Calculated properties

rVV10 predicts that a sheet of DyIS (space group Pmmn) (1L) (remark: not the ground state; doubtful: the cells may be in different spin or electronic states, so their differences needn't come from the stated change) has a maximum local spin moment of 4.810 μB.

GGA-PBEsol predicts that the (100) surface of InCrO3 (space group Pnma) (10.7 Å film) (remark: not the ground state) has a maximum local spin moment of 2.456 μB.